Computed values

compound; symmetry; method; volume [A^3/atom]
NiBe3; Immm; r²SCAN; 8.3